Compound & Space group & System & Theory & Remark & Result \\
\hline
trigonal Ba₈Ta₇O₂₄ & P3m1 & neutral oxygen vacancy, O-rich limit & r²SCAN & - & E_form 5.66 eV \\
triclinic FeHf₁₄ZrO₃₂ & P1 & - & r²SCAN & - & formation energy -3.62 eV/atom \\
Tb16GaP15 & Im-3m & - & r²SCAN & - & ρ_calc 6.88 g/cm3; energy relative to competing phases 40 meV/atom; DOS at the Fermi level 0.20 per eV per atom \\
cubic Sr₂AlSbO₆ & Fm3̄m & (110)-oriented surface & r²SCAN & - & surface energy γ 1.59 J m-2 \\
hexagonal ReRu₃ & P6₃/mmc & (0001)-oriented surface & RPBE & - & CO adsorption energy (RPBE) -1.691 eV \\
PtVO4 & Cmmm & ion: Cu, by: interstitial, directions: 1 & HSE06 (on a learned potential's structures, which DFT didn't relax again where its forces were small, with any size correction from that potential's own relaxations, and in HSE06's lattice) & here with no correction for the supercell's size & HSE06-calculated migration energy Em of Cu_i along the easiest route 0.421 eV \\
2H-WSe₂ & - & - & optB88-vdW & - & total magnetic moment per atom 0.00 Bohr magnetons per atom \\
orthorhombic LiGe₂N₃ & Cmc2₁ & - & r²SCAN & - & ρ_calc 4.86 g/cm3; energy relative to competing phases -120 meV/atom; cohesive energy 4.40 eV/atom \\
triclinic Zr₇O₁₁N₂ & P1 & - & HSE06 & - & calculated direct band gap 4.59 eV \\
orthorhombic ZrSnTe₄ & Cmc2₁ & - & HSE06 & - & calculated direct band gap 0.70 eV \\
tetragonal Pu₂Tl₃ & I4/mmm & - & r²SCAN & - & total magnetic moment per atom 0.00 Bohr magnetons per atom \\
orthorhombic Pd₂PtCd & Cmmm & (001)-oriented surface & r²SCAN & - & surface energy γ 1.53 J m-2 \\